At the rev-vdW-DF2 level, the reaction HCl* + O* → OH* + Cl* on Ru(0001) precovered with 9.8 O per nm² (periodic surface cell of 1.02 square nanometres) shows a Cl-H distance in the transition state (breaking bond) of 1.31 Å, a H-O distance in the transition state (forming bond) of 2.49 Å, a magnitude of the transition state's imaginary frequency (rigid slab) of 217 cm-1, a net Bader charge on the adsorbate in the transition state of -0.66 e and a zero-point correction to the forward barrier of -0.01 eV.